r2SCAN+SOC gives tetragonal Fe-Rh-Ir compound FeRh₂Ir [I4/mmm, no. 139] a m_orb(Fe) for M ∥ a of 0.081 Bohr magnetons, a m_orb(Rh) for M ∥ a of 0.011 Bohr magnetons, a m_orb(Ir) for M ∥ a of -0.025 Bohr magnetons, a Fe orbital magnetic moment (spin quantization axis along [0 1 0.11]) of 0.080 Bohr magnetons, a Rh orbital magnetic moment (spin quantization axis along [0 1 0.11]) of 0.018 Bohr magnetons and an Ir orbital magnetic moment (spin quantization axis along [0 1 0.11]) of -0.014 Bohr magnetons.

r2SCAN predicts that monoclinic lithium titanium oxide Li₂Ti₆O₁₃ [C2/m, no. 12] has a Li rms displacement from equilibrium along a, ⟨u_a²⟩^(1/2), at 298 K of 0.087 angstrom, a root mean square displacement (RMSD) of Li along the crystallographic b axis at 298 K of 0.196 angstrom, an rms displacement of Li along c at 298 K of 0.147 angstrom, a Ti rms displacement from equilibrium along a, ⟨u_a²⟩^(1/2), at 298 K of 0.068 angstrom, a root mean square displacement (RMSD) of Ti along the crystallographic b axis at 298 K of 0.068 angstrom and an rms displacement of Ti along c at 298 K of 0.067 angstrom.

DD-RSH-CAM predicts that Y_Si in Si has an E(+/0) - E_VBM of 0.34 eV, a donor ionization energy (+/0) of 0.75 eV, an acceptor ionization energy (0/−) of 0.51 eV and an E_CBM - E(0/−) of 0.58 eV.

r2SCAN predicts that orthorhombic Mg-Ag-Au compound MgAgAu₂ [Pmmn, no. 59] has an electric field gradient Vzz at Au of -6.62 ×10²¹ V/m², a ηQ(Au) of 0.13, an Au quadrupolar coupling constant CQ (absolute value) of 87.5 MHz and a highest NQR transition frequency for Au of 43.9 MHz.

r2SCAN predicts that the 193Ir Mössbauer resonance in tetragonal Ca-La-Ir-Ga compound CaLaIr₄Ga₄ [P4/mmm, no. 123] has an Ir Mössbauer ΔEQ of 2.95 mm/s, an electric field gradient Vzz at Ir of 19.1 ×10²¹ V/m² and a ηQ(Ir) of 0.02.

r2SCAN+rVV10 predicts that eulytite-type Bi₄Ge₃O₁₂(110) on top of trigonal SrMg₂N₂(101̄1) has an ideal work of separation of 1.51 J/m^2 and a dipole potential step across the interface of 1.74 eV.

r2SCAN gives the 193Ir Mössbauer spectrum of Ti3Ir2Si3 [Cmcm] an Ir Mössbauer ΔEQ of -0.81 mm/s, an electric field gradient Vzz at Ir of -4.83 ×10²¹ V/m² and a ηQ(Ir) of 0.71.

r2SCAN predicts that tetragonal Mg-Ta-Ir compound MgTa₂Ir₂ [P4/mbm, no. 127] has an electric field gradient Vzz at Ir of -8.76 ×10²¹ V/m², a ηQ(Ir) of 0.65, an Ir quadrupolar coupling constant CQ (absolute value) of 173 MHz and a highest NQR transition frequency for Ir of 92.2 MHz.

r2SCAN predicts that rhombohedral rhodium gold boride Rh₃AuB [R3̄m, no. 166] has a ηQ(Rh) of 0.36, an electric field gradient Vzz at Au of 8.29 ×10²¹ V/m², a ηQ(Au) of 0.00, an Au quadrupolar coupling constant CQ (absolute value) of 110 MHz and a highest NQR transition frequency for Au of 54.8 MHz.

r2SCAN+rVV10 gives the 197Au Mössbauer resonance in orthorhombic calcium yttrium gold telluride CaYAuTe₃ [Cmcm, no. 63] an Au Mössbauer ΔEQ of 0.88 mm/s, an electric field gradient Vzz at Au of 7.86 ×10²¹ V/m² and a ηQ(Au) of 0.60.

r2SCAN+SOC predicts that p-type conduction in hexagonal magnesium platinum silicide Mg₂PtSi [P6₃/mmc, no. 194] (remark: The undoped crystal's own electrons and holes change the coefficient by 10 μV/K or more up to 10²¹ per cm³ at 300 K, up to 10²¹ at 600 K and up to 10²¹ at 900 K, and the second set's often at heavier doping and lower temperature too. Those values hang on the overlap, and on giving electrons and holes the same relaxation time) has a highest power factor normalised by the relaxation time at 900 K of 0.50 ×10¹⁰ W/(m K² s).

r2SCAN+rVV10 gives orthorhombic barium iridium antimonide BaIrSb₂ [Cmcm, no. 63] an electric field gradient Vzz at Ir of -6.56 ×10²¹ V/m² and a ηQ(Ir) of 0.59.

r2SCAN gives orthorhombic Y-Ni-Ir compound Y₂NiIr [Amm2, no. 38] an Ir quadrupolar coupling constant CQ (absolute value) of 295 MHz and a highest NQR transition frequency for Ir of 154 MHz.

r2SCAN+U predicts that orthorhombic erbium vanadium oxide ErVO₃ [Pnma, no. 62] (remark: 4f levels left out) has a calculated energy band gap of 0.99 eV.

r2SCAN gives Sr8Al7 [P213] a number of electrons per f.u. not assigned to any atom of 0.06.

r2SCAN+rVV10 predicts that monoclinic PtIr₂(NH₃)₁₀Cl₁₀ [C2/m, no. 12] has an electric field gradient Vzz at Ir of 11.2 ×10²¹ V/m², a ηQ(Ir) of 0.04, an Ir quadrupolar coupling constant CQ (absolute value) of 221 MHz and a highest NQR transition frequency for Ir of 111 MHz.